DFT results

orthorhombic PdLa in Cmcm was studied in r2SCAN, where its bulk elastic modulus equals 70 GPa.